DFT results

Within r²SCAN ΔSCF on r²SCAN+rVV10 geometries, a surface O atom (bonded to H and Si, and to Zr of the adsorbate; 0.3 Å below the adsorbate-free surface's top heavy atom) beside intact adsorbed ZrCl4 on α-cristobalite SiO<sub>2</sub> (101) with silanol number α<sub>OH</sub> = 4.9 nm⁻² (single silanols) (coverage 0.61 per nm²) (remark: its lab check passed, but had no case like this) is found to have an O 1s BE (vs. E<sub>vac</sub> of the adsorbate-free surface, one-point calibration to experiment) of 538.91 eV, an O 1s binding energy shift relative to the substrate peak of 0.94 eV, an O 1s initial-state shift vs. the substrate line of 0.89 eV and an O 1s final-state shift vs. the substrate line of 0.05 eV.